Computed values

Task: estimate the PET-OMat-S (machine-learned potential) result for ordered Ta0.25Nb0.75 in Fm-3m (at the lattice parameters of TaW3) (remark: without LO-TO splitting).
Answer: highest phonon wavenumber at q = 0 (without LO–TO splitting) 249 cm⁻¹